Simulation summary

Task: estimate the PBEsol result for Ga2Al3PAs4 [Imm2] (remark: doubtful: it relaxed to a cell whose proportions differ from the given one's by over 8%).
Answer: volume 22.3 Å³/atom

Q: What does r²SCAN give for the (100) surface of K2NaNbO4 [I-4] (14.3 Å film)?
A: The electron affinity is 1.90 eV.

Task: estimate the HSE06 result for InGa2Al4N7 [R3m].
Answer: calculated widest gap near the Fermi level 2.506 eV and calculated gap between filled and empty levels 2.506 eV

Q: What does r²SCAN+rVV10 give for a (010) slab of Zr2NiGe2 [C2/m] (film 7.9 angstroms in thickness)?
A: The surface energy is 2.42 J/m2.

Q: What does HSE06+D3(BJ) give for an atomically thin sheet of gold(I) iodide (AuI) [C2/m] (2-layer stack)?
A: The calculated band gap is 2.43 eV.

Task: estimate the LDA result for the (001) surface of Sc5SbTe4 [I4/m] (8.7 Å film) (remark: doubtful: it includes the strain energy of another functional's geometry).
Answer: surface energy 0.58 J/m2

Task: estimate the r²SCAN+SOC result for V_Sc[0] in ScPdZn4 [F-43m] (24-atom host supercell, chemical potentials taken from the elemental phases).
Answer: formation energy 1.07 eV

Task: estimate the WC result for N_O (site 2 of 8) in SnGeSi2O8 [Pm] (with 12.5% nitrogen).
Answer: net spin moment of the cell 1 μB and largest spin moment on one atom 0.570 μB

Q: What does HSE06 give for a (110) film of Ti4AlSb (about 10 Å thick (on the ordered crystal's own axes), with Ta for the outermost Ti)?
A: The calculated band gap is 0.00 eV.

Q: What does PBEsol give for a neutral Au interstitial in BaMg2Au2 [I4/mmm] (25-atom cell, from the pure elements)?
A: The formation energy is 0.77 eV.

Task: estimate the PBEsol result for W_Hf (8-fold site) in Hf5In3 [P6_3/mcm] (sublattice concentration 1/20).
Answer: substitution energy 0.81 eV

Q: What does HSE06 give for a (110) slab of ZrAuZn2 [Fm-3m] (film 4.5 angstroms in thickness)?
A: The calculated band gap is 0.00 eV.

Q: What does MACE-MPA-0 (machine-learned potential) give for a (100) slab of Nb2WMo6 [C2/m] (film 12.1 angstroms in thickness)?
A: The surface energy is 3.16 J/m2.

Task: estimate the HLE17 result for a neutral Mg vacancy (site 6 of 7) in Mg7ZnO8 [Cm] (32-atom cell).
Answer: net spin moment of the cell 1.998 μB and largest spin moment on one atom 0.564 μB

Q: What does PBEsol give for a neutral In vacancy in Sr5Ag2In [Fmmm] (32-atom cell, from the pure elements)?
A: The formation energy is 1.52 eV.

Q: What does r²SCAN+D3(BJ) give for a sheet of CaMgP2Se6 [R3] (1 layer)?
A: The cleavage energy is 0.26 J/m2.

Q: What does PBEsol give for V_Br[0] (site 1 of 2) in Na2AgSbBr6 [R3] (40-atom host supercell, chemical potentials taken from the elemental phases)?
A: The formation energy is 2.52 eV.

Task: estimate the r²SCAN+D3(BJ) result for an atomically thin sheet of thiodithiazyl dichloride (N2S3Cl2) [P2_1] (3-layer stack) (remark: doubtful).
Answer: electron affinity 4.58 eV

Task: estimate the HSE06 result for a neutral Al interstitial in In2Al2PAs3 [Amm2] (32-atom cell, from the pure elements) (remark: doubtful: it includes the strain energy of another functional's geometry).
Answer: formation energy 3.76 eV

Q: What does rVV10 give for PtSn2Nb2S10 [Cm]?
A: The volume is 22.5 Å³/atom.

Q: What does PET-OMAD-S (machine-learned potential) give for TaW5As6 [Amm2]?
A: The shear modulus (Hill average) is 82.17 GPa, the Young's modulus (Hill average) is 217.0 GPa, the highest zone-centre vibration of the computed cell is 320.1 cm⁻¹, the energy of mixing from WAs and TaAs in the Cmcm structure is 15.21 meV/atom, the Poisson's ratio (Hill average) is 0.321 and the longitudinal speed of sound in a polycrystal is 4.790 km/s.

Task: estimate the r²SCAN result for V_P[0] (site 2 of 2) in B4P2AsSb [R3m] (72-atom host supercell, chemical potentials taken from the elemental phases).
Answer: formation energy 5.66 eV

Q: What does TASK give for an atomically thin sheet of SnPt3S4Se4 [Cm] (1-layer)?
A: The calculated band gap is 1.51 eV.

Task: estimate the HSE06 result for Ge_Ga in Ag2Ga2SSe3 [C2] (sublattice concentration 1/8) (remark: doubtful: it includes the strain energy of another functional's geometry).
Answer: substitution energy 2.12 eV

Q: What does r²SCAN give for Zn4Al3InN4O4 [P1]?
A: The density is 5.128 g/cm³, the mean distance to the nearest neighbour is 1.902 Å, the lattice constant a is 5.210 Å, the lattice constant b is 5.590 Å, the lattice constant c is 6.419 Å and the mean distance from Al to its 4 nearest neighbours is 1.866 Å.

Q: What does PET-OMat-S (machine-learned potential) give for the (001) surface of YCu4P2 [P42/mnm] (3.7 Å film)?
A: The surface energy is 1.17 J/m2.

Q: What does PBEsol give for Li substituting for Zn in Zr2Cu2Zn [P4/mbm] (1 in 6)?
A: The substitution energy is 1.03 eV.

Task: estimate the HSE06 result for a (001) slab of thallium triiodide (TlI3) [Pnma] (film 14.4 angstroms in thickness).
Answer: mean distance to the nearest neighbour 3.048 Å, distance between the film's outermost nuclei 14.72 Å and shortest distance between two atoms 2.790 Å

Q: What does GAM give for FrK2Au3Bi2 [R-3m]?
A: The hole mass (harmonic mean over directions) is 0.319 m_e, the shear modulus (Hill average) is 7.36 GPa, the Young's modulus (Hill average) is 18.83 GPa, the elastic constant C11 is 22.67 GPa, the elastic constant C12 is 8.37 GPa and the elastic constant C13 is 11.46 GPa.

Q: What does MS-PBEl give for NbTi2Se6 [C2/m]?
A: The density of states within about 0.4 eV of the Fermi level is 0.424 states/eV per atom.

Q: What does PBEsol give for strontium aluminate (SrAl2O4) [C2]?
A: The shear modulus (Hill average) is 43.14 GPa, the Young's modulus (Hill average) is 109.8 GPa, the Poisson's ratio (Hill average) is 0.272, the longitudinal speed of sound in a polycrystal is 6.237 km/s, the transverse speed of sound in a polycrystal is 3.489 km/s and the elastic Debye temperature is 482.5 K.

Q: What does r²SCAN+SOC give for a (110) slab of MoRhPt [I4mm] (film 5.8 angstroms in thickness)?
A: The surface energy is 2.77 J/m2.